GaScSe₄Tl₂ (P2/m) / PET-OMat-S (machine-learned potential) / compression modulus: 42 GPa